Computed values

O₄TaV (space group I4₁md, No. 109), Vac(V)⁰, V-rich; r2SCAN+U; defect formation enthalpy ΔHf: 5.6 eV
Cs₃HO₈Se₂(001) surface (space group P2₁/m, No. 11), O-terminated, with Cs beneath; DFT-r2SCAN; outward displacement of the outermost O atoms relative to the slab centre: 0.04 angstrom
NaO₂Pr (space group I4₁/amd, No. 141), C(O), in the growth that favours it most; r2SCAN with HSE06 band edges (remark: further charges may be stable); ΔEf(q = +4) with the Fermi energy at the VBM: -5.56 eV; ΔEf(q = +3) with the Fermi energy at the VBM: -2.79 eV; ΔEf(q = +2) with the Fermi energy at the VBM: -0.07 eV; ΔEf(q = +1) with the Fermi energy at the VBM: 2.06 eV; ΔEf(q = -1) with the Fermi energy at the VBM: 6.76 eV; ΔEf(q = -2) with the Fermi energy at the VBM: 10.65 eV
HfₓMn₁₋ₓB₂ (x = 0.25) (space group P6/mmm, No. 191), statistically disordered mixed crystal; DFT-r2SCAN; E_f: -0.4 eV atom⁻¹
orthorhombic LaYO3 (space group Pnma), (001) surface, ending in 2 O over O, from the bulk band edges; DFT-HSE06; electron affinity: -0.1 eV
BiGa₂S₄ (space group P4/nnc, No. 126), P(S); r2SCAN with HSE06 band edges; unpaired electron number in the q = +1 state: 0.00; unpaired electron number in the q = 0 state: 1; unpaired electron number in the q = -1 state: 0.00
GdAl2Si2 (space group P-3m1), (10-10) surface, ending in Gd over AlSi; DFT-r2SCAN; vacuum work function: 2.6 eV
AsSb₃Sn₂Zn₂(001) surface (space group C2, No. 5), terminated by a half-occupied layer of Sb, with Zn beneath, from the bulk band edges; DFT-HSE06; electron affinity: 4.2 eV